| Compound | Symmetry | Case | Method | Energy per atom referenced to the P6̄m2-ordered phase with 33% unlike pairs [meV per atom] |
|---|---|---|---|---|
| Ga₂SSe | P3m1 | ordering with P3m1 symmetry, 0% of pairs unlike | PBE+D3(BJ) | 0.222 |